First-principles data

compound & space group & system & functional & remark & result \\
\hline
HfTi2VO8 & Cm & - & r2SCAN+D3(BJ) & doubtful & calculated widest gap near the Fermi level 1.880 eV \\
tetragonal Ba1 O8 Sr1 W2 & I$\bar{4}$m2 & - & DFT-r2SCAN & - & formation energy -2.83 eV per atom \\
GePtO4 & Cmmm & - & DFT-r2SCAN & - & volume 10.1 Å³ per atom \\
cubic Br6 Cs2 V1 & Fm$\bar{3}$m & - & AM05 & - & density of states within about 0.4 eV of the Fermi level 0.461 states/eV per atom; spin polarisation near the Fermi level 98.06 %; largest spin moment on one atom 1.090 μB \\
orthorhombic BaNb$_2$O$_6$ (barium metaniobate) & Pbam & rhenium on the niobium site (ReNb), 1 of 8 replaced & DD-RSH-CAM & doubtful: differences from other cells or methods may come from unequal k-meshes, smearings or other settings & largest spin moment on one atom 1.068 μB \\
tetragonal Fe8 Ni1 & I4/mmm & - & PET-OMat-S (machine-learned potential) & - & volume 11.5 Å³ per atom \\
tetragonal Ag1 Al2 Ti1(110) slab & P4mm & 4.2 Å slab & DFT-PBEsol & - & work function 4.11 eV \\
La2NiGa8 & Cmmm & Zn substituting for Ga (site 2 of 3), 1 in 24 & DFT (LDA) & - & density of states within about 0.4 eV of the Fermi level 0.388 states/eV per atom \\
trigonal Cd2 O1 S1 & P3m1 & neutral vacant sulfur site (VS), 36-atom supercell, elemental reference states & r2SCAN+D4 & - & formation energy 1.59 eV \\
orthorhombic Ag1 K2 Sb1 & Cmcm & - & DD-RSH-CAM & - & calculated band gap 1.91 eV \\
tetragonal Bi1 F1 Se2 Sr1 & P4/nmm & free-standing 2D crystal, 1-layer slab & HISS & - & electron affinity 4.39 eV \\
C14 Laves phase Na2Ba & P63/mmc & - & DFT-HSE06 & - & density of states within about 0.4 eV of the Fermi level 0.709 states/eV per atom \\
Ag2SiS3 & Cmc21 & (100) surface, 11.4 Å film & DFT-PBEsol & - & surface energy 0.15 J/m² \\
orthorhombic O3 Sr1(010) slab & Aea2 & 12.9 Å slab & DFT-r2SCAN & - & ionization energy 4.78 eV \\
hexagonal Sc8 Te1 & P$\bar{6}$2m & neutral vacant scandium site (VSc) (13-fold site), 27-atom supercell & DFT-r2SCAN & - & density of states within about 0.4 eV of the Fermi level 1.149 states/eV per atom \\
trigonal Nb2 Pt1 S8 Ti1 & P3m1 & neutral vacant niobium site (VNb) (site 1 of 2), 36-atom supercell & r2SCAN+D3(BJ)-ATM+SOC & - & density of states within about 0.4 eV of the Fermi level 0.387 states/eV per atom \\
rhombohedral S4 Ta1 W1 & R3m & bismuth on the sulfur site (BiS) (site 4 of 4), 1 of 16 replaced & rVV10 & - & substitution energy 2.49 eV \\
YSc7 & Fm-3m & neutral Y vacancy, 32-atom cell & DFT-r2SCAN & - & density of states within about 0.4 eV of the Fermi level 1.853 states/eV per atom \\
orthorhombic Pb2 Se1 Te1 & Pmma & - & GFN1-xTB (tight binding) & - & energy of mixing from PbTe and PbSe in the Cmcm structure 39.52 meV/atom \\
Ta3TeI7 & P63mc & - & HSE06+D3(BJ) & - & calculated band gap 1.23 eV \\
ZrRuFeSn & P-43m & - & PET-OMat-S (machine-learned potential) & - & formation energy -0.38 eV per atom \\
rhombohedral As1 P1 Sc2(11$\bar{2}$0) slab & R$\bar{3}$m & 7.5 Å slab & DFT-r2SCAN & - & density of states within about 0.2 eV of the Fermi level 0.108 states/eV per atom \\
monoclinic Ga1 Pt1 Rh6 & C2/m & neutral gallium antisite on the platinum site (GaPt), 32-atom supercell & DFT-HSE06 & - & density of states within about 0.4 eV of the Fermi level 0.723 states/eV per atom \\
rhombohedral Pb1 S2 Sn1 & R$\bar{3}$m & - & WC & doubtful: the k-points may have missed a band edge, or a crossing of bands & calculated gap between filled and empty levels 0.106 eV \\